Calculations on a slab model of the orthorhombic Pca21 Hf0.5Zr0.5O2 (101) surface (free-standing, 8 cation layers) (polar axis c, Hf and Zr in alternate planes, at -3% biaxial strain, bare) with r2SCAN+rVV10 (remark: not checked against measurements; it may have no barrier to the lower form; only metastable) yield an interplanar spacing of cation planes 7 and 8, indexed from the surface the polarization points toward of 1.727 Å.